First-principles data

compound	symmetry	case	functional	remark	result
Mn2FeAl	Fm-3m	-	PET-OMat-S (machine-learned potential)	not the ground state	volume 12.2 Å³/atom
Ac2MnO2Se2	P-1	neutral O interstitial, 28-atom cell	HSE06	-	largest shift of a host atom 0.381 Å
orthorhombic Ir2Fe25	Immm	closely spaced impurity pair	PET-OMat-S (machine-learned potential)	-	interaction energy of the pair (negative for attraction) 0.116 eV
Cu3VS4	I-42m	neutral Cu-on-V antisite, 32-atom cell, from the pure elements	vdW-DF2	doubtful: it includes the strain energy of another functional's geometry	formation energy 3.18 eV
tetragonal CuAuMg4	I422	neutral Mg_Cu defect, 48-atom supercell, referenced to the pure elements	r²SCAN+SOC	doubtful: it includes the strain energy of another functional's geometry	formation energy 0.62 eV
orthorhombic Ni3Ir3Zr2	Pmmm	Co_Ni defect (next to 6 Ir, 2 Ni and 4 Zr), 1/12 substitution	HSE06	-	density of states within about 0.4 eV of the Fermi level 0.545 states/eV per atom
trigonal CuHf6As2	P31m	neutral Vac_Hf defect (11-fold site), 27-site supercell	optB86b-vdW	-	density of states within about 0.4 eV of the Fermi level 0.810 states/eV per atom
monoclinic ZnSr2PAs	P2_1/m	(100) face, 14.1 Å thick film	HISS	-	computed band gap 1.35 eV
tetragonal Cr3MoTi2	P4/mmm	-	PBEsol+SOC	-	density of states within about 0.4 eV of the Fermi level 1.338 states/eV per atom
Ca6Cu6As3PSb2	P-6	-	PET-OMAD-S (machine-learned potential)	-	volume 18.9 Å³/atom
trigonal Cu8Mg3Sr	P3m1	Ni_Cu defect (next to 6 Cu, 3 Mg and 3 Sr), 1/24 substitution	r2SCAN	-	density of states within about 0.4 eV of the Fermi level 0.349 states/eV per atom
monoclinic Mo2Ge3	C2/m	-	PBEsol	-	density of states within about 0.2 eV of the Fermi level 0.552 states/eV per atom